Calculations on the Zn + Lu system (two neutral atoms in free space) (lowest-energy state found, zero impact parameter, as a function of c.m. collision energy) with scalar-relativistic MP2 (remark: not checked against measurements; less sure, as one determinant describes the pair poorly) yield a distance of closest approach at 3 eV of 2.008 Å.

Calculations on the Xe + La system (two neutral atoms in free space) (lowest-energy state found, zero impact parameter, as a function of c.m. collision energy) with scalar-relativistic r2SCAN (remark: not checked against measurements; r2SCAN's free La atom has a configuration that isn't the lowest in CCSD(T)) yield a distance of closest approach at 1 eV of 2.725 Å, a distance of closest approach at 3 eV of 2.431 Å, a distance of closest approach at 10 eV of 2.074 Å, a distance of closest approach at 30 eV of 1.739 Å and a distance of closest approach at 100 eV of 1.366 Å.

Calculations on an isolated pair of neutral Ga and Lu atoms (lowest electronic state found, head-on collision, by centre-of-mass energy) with scalar-relativistic Hartree-Fock (remark: not checked against measurements) yield a distance of closest approach at 1000 eV of 0.655 Å and a distance of closest approach at 3000 eV of 0.4789 Å.

Calculations on the Li + Sc system (two neutral atoms in free space) (lowest-energy state found, zero impact parameter, as a function of c.m. collision energy) with scalar-relativistic r2SCAN (remark: not checked against measurements) yield a distance of closest approach at 1 eV of 1.764 Å, a distance of closest approach at 3 eV of 1.484 Å, a distance of closest approach at 10 eV of 1.173 Å, a distance of closest approach at 30 eV of 0.919 Å, a distance of closest approach at 100 eV of 0.634 Å and a distance of closest approach at 300 eV of 0.419 Å.

With scalar-relativistic MP2, we obtain for the Na + Se system (two neutral atoms in free space) (lowest-energy state found, zero impact parameter, as a function of c.m. collision energy) (remark: not checked against measurements) a distance of closest approach at 1 eV of 1.844 Å, a distance of closest approach at 3 eV of 1.710 Å, a distance of closest approach at 10 eV of 1.461 Å, a distance of closest approach at 30 eV of 1.170 Å, a distance of closest approach at 100 eV of 0.890 Å and a distance of closest approach at 300 eV of 0.676 Å.

With scalar-relativistic Hartree-Fock, we obtain for the Sr + Mo system (two neutral atoms in free space) (lowest-energy state found, zero impact parameter, as a function of c.m. collision energy) (remark: not checked against measurements) a distance of closest approach at 1000 eV of 0.653 Å and a distance of closest approach at 3000 eV of 0.4661 Å.

With scalar-relativistic MP2, we obtain for the S + Cu system (two neutral atoms in free space) (lowest-energy state found, zero impact parameter, as a function of c.m. collision energy) (remark: not checked against measurements) a distance of closest approach at 1000 eV of 0.4808 Å.

Calculations on an isolated pair of neutral Zr and I atoms (lowest electronic state found, head-on collision, by centre-of-mass energy) with scalar-relativistic LDA (remark: not checked against measurements) yield a distance of closest approach at 1000 eV of 0.704 Å and a distance of closest approach at 3000 eV of 0.501 Å.

Calculations on the F + Sc system (two neutral atoms in free space) (lowest-energy state found, zero impact parameter, as a function of c.m. collision energy) with scalar-relativistic r2SCAN (remark: not checked against measurements) yield a distance of closest approach at 1 eV of 1.309 Å, a distance of closest approach at 3 eV of 1.267 Å, a distance of closest approach at 10 eV of 1.161 Å, a distance of closest approach at 30 eV of 0.989 Å, a distance of closest approach at 100 eV of 0.759 Å and a distance of closest approach at 300 eV of 0.572 Å.

Calculations on an isolated pair of neutral Be and Re atoms (lowest electronic state found, head-on collision, by centre-of-mass energy) with scalar-relativistic r2SCAN (remark: not checked against measurements) yield a distance of closest approach at 300 eV of 0.580 Å, a distance of closest approach at 1000 eV of 0.3879 Å and a distance of closest approach at 3000 eV of 0.2482 Å.

With scalar-relativistic MP2, we obtain for the In + Sn system (two neutral atoms in free space) (lowest-energy state found, zero impact parameter, as a function of c.m. collision energy) (remark: not checked against measurements) a distance of closest approach at 1 eV of 2.099 Å, a distance of closest approach at 3 eV of 1.969 Å, a distance of closest approach at 10 eV of 1.750 Å, a distance of closest approach at 30 eV of 1.507 Å and a distance of closest approach at 100 eV of 1.234 Å.

With scalar-relativistic ωB97M-V, we obtain for the Si + Sn system (two neutral atoms in free space) (lowest-energy state found, zero impact parameter, as a function of c.m. collision energy) (remark: not checked against measurements) a distance of closest approach at 1000 eV of 0.549 Å and a distance of closest approach at 3000 eV of 0.3713 Å.